Computed values

LiNbOsSn (F-43m, no. 216), (110) slab, film thickness 13.4 Å by DFT-PBEsol -> work function Φ 4.2 eV
In₆P₂As₃Sb (P1, no. 1), P-site Si (SiP) (site 1 of 2), 1 in every 4 substituted by DFT-r2SCAN -> ΔE_sub 1.5 eV
Hf3ZrSe6Te2 (P2/m) by r2SCAN+D3(BJ) -> electronic DOS in a window of about ±0.4 eV centered on the Fermi energy 0.129 states/eV per atom
PaO2 (Fm-3m), (110) surface, 9.5 Å film by MS-PBEl -> work function Φ 1.9 eV
BaAu2In (R-3m), La substituting for Ba, 1 in 8 by optB88-vdW (remark: doubtful: it includes the strain energy of another functional's geometry) -> ΔE_sub 0.2 eV
Cd₂ZnSeTe₂ (Cm, no. 8), (010) slab, film thickness 4.4 Å by DFT (LDA) -> calculated band gap 2.2 eV
HfTa₂Nb₅N₈ (P1, no. 1), neutral vacancy on the N sublattice (VN) (site 2 of 8), 32 atoms/cell by r2SCAN+SOC -> electronic DOS in a window of about ±0.4 eV centered on the Fermi energy 0.258 states/eV per atom
RhTeBr (P2₁/m, no. 11), 2D form, 2-layer-thick film by DFT (LDA) -> electron affinity χ 5.5 eV